Cd2SSe (P4/mmm, No. 123), initial space group P4/mmm | PET-OMat-S (machine-learned potential) | formation energy from the elements: -0.48 eV atom⁻¹